{"formula": "Ge", "case": "Sb_Ge–V_Ge pair, at the measured lattice, charge 0, spin 1/2, about Cs symmetry, nucleus: Ge with 4 Ge at 2.45 to 2.47 Å, 2.47 Å from the atom with the most spin", "xc": "r2SCAN on HSE06 geometries", "remark": "the isotropic part lacks core polarization", "isotropic ⁷³Ge hyperfine constant [MHz]": -8.26, "anisotropic ⁷³Ge hyperfine coupling constant b (A∥ = a + 2b) [MHz]": -2.13}
{"formula": "alpha-quartz GeO2", "sg": "P3121", "case": "Mg_Ge, charge +2, spin 2, about C1 symmetry, nucleus: Ge with 4 O at 1.72 to 1.82 Å, 4.24 Å from the atom with the most spin", "xc": "HSE06", "remark": "a lower, rearranged state exists; the ground state is unsure; the isotropic part lacks core polarization", "isotropic ⁷³Ge hyperfine constant [MHz]": 4.14, "anisotropic ⁷³Ge hyperfine coupling constant b (A∥ = a + 2b) [MHz]": 0.10}